Within r²SCAN+rVV10, a single W adatom on Ru(0001) with Pd in a quarter of its top layer (remark: this method missed its lab check on metal adatoms; the added element's arrangement is assumed) is found to have an energy change on adsorbing an isolated atom on the surface (negative if bound) of -6.939 eV. an isolated S adatom on Ta(100) was studied in r²SCAN+rVV10 (remark: not checked against measurements), where its energy change on adsorbing an isolated atom on the surface (negative if bound) equals -7.535 eV.